SrZn₂As₂, thin (100)-oriented layer, about 8 Å thick (on the ordered crystal's own axes)
functional: LDA
calculated smallest valence-to-conduction band gap at the same k-point: 0.180 eV

CsPdTe (C2/m), (010) facet, 4.6 Å film
functional: PBEsol
calculated smallest valence-to-conduction band gap at the same k-point: 0.198 eV

RbHS (rubidium bisulfide) (P2₁/m), (010) facet, 10.1 Å film
functional: GW (G0W0@r2SCAN)
remark: doubtful
calculated smallest valence-to-conduction band gap at the same k-point: 5.962 eV

CaMgSb₂ (Pmmn), (100) facet, 8.7 Å film
functional: HSE06
calculated smallest valence-to-conduction band gap at the same k-point: 0.528 eV

Zr₂N₂O (C2/m), (010) facet, 6.4 Å film
functional: HSE12s
calculated smallest valence-to-conduction band gap at the same k-point: 2.364 eV

MgZn3Te4, (11-20) film, about 11 Å thick, with O for the outermost Te
functional: r2SCAN
calculated smallest valence-to-conduction band gap at the same k-point: 2.274 eV

Zr₂Pt₃Se₁₀ (C2/m), two-dimensional (2D) nanosheet, 2 layers
functional: HSE06+D3(BJ)
calculated smallest valence-to-conduction band gap at the same k-point: 1.228 eV
direction-averaged hole mass m_h (harmonic mean): 0.568 m_e

ordered GaSe₀.₇₅S₀.₂₅ (Cm), two-dimensional (2D) nanosheet, 2 layers
functional: HSE06@PBE
calculated smallest valence-to-conduction band gap at the same k-point: 2.509 eV

RbNa₂H₃ (Immm), (100) facet, 7.6 Å film
functional: HSE06
calculated smallest valence-to-conduction band gap at the same k-point: 3.604 eV

MgZn₂SSe₂ (P3m1)
functional: r2SCAN
calculated smallest valence-to-conduction band gap at the same k-point: 2.071 eV

Mg₃S₂Se (Immm), (100) facet, 7.4 Å film
functional: MS-PBEl
calculated smallest valence-to-conduction band gap at the same k-point: 2.221 eV

ordered Cd₀.₂₅Hg₀.₇₅Se₀.₅Te₀.₅ (R3m), (112̄0) facet, 4.5 Å film
functional: PBEsol
calculated smallest valence-to-conduction band gap at the same k-point: 1.367 eV